Simulation summary

Fe₄VZr (#216)
functional: r²SCAN
average partial charge on zirconium by Bader partitioning: 1.42 e
average partial charge on vanadium by Bader partitioning: 0.76 e
average partial charge on iron by Bader partitioning: -0.55 e

La3TcO7 (Cmcm)
functional: r²SCAN
Bader volume averaged over La sites: 18.2 Å3
Bader volume averaged over Tc sites: 9.7 Å3
Bader volume averaged over O sites: 13.7 Å3

Br₅LiNa₂Zn (#36)
functional: r²SCAN+rVV10
average partial charge on sodium by Bader partitioning: 0.89 e
average partial charge on lithium by Bader partitioning: 0.91 e
average partial charge on zinc by Bader partitioning: 1.01 e
average partial charge on bromine by Bader partitioning: -0.74 e

ZrNiGa2 (Cmcm)
functional: r²SCAN
bare Drude plasma energy: 3.59 eV
lowest bare plasma energy over all polarisations: 3.03 eV
lowest volume plasmon energy Ep: 16.44 eV
solar-weighted absorptance of an optically thick sample: 47 %
luminous transmittance T_lum for a 10 nm thin film: 23 %
spectral width of the hyperbolic regime: 0.00 eV